Computed values

compound; symmetry; functional; electronic DOS at the Fermi energy [per eV per atom]
Sr2AuSi2; C2/m; DFT (r2SCAN); 0.42
La3Al4Si2; C2/m; DFT (r2SCAN); 0.33
Sc3GeC; Pm-3m; DFT (r2SCAN); 0.47
Sc2PtZn16; R3m; DFT (r2SCAN); 0.33
Sr2Pt4In3Sb; P-4m2; DFT (r2SCAN); 0.34
Ti2Rh3Ir3; Pm; DFT (r2SCAN); 0.69
Ca4IrO6; R-3c; DFT (r2SCAN); 0.074
Cr2MnGeN; I4/mcm; DFT (r2SCAN); 0.52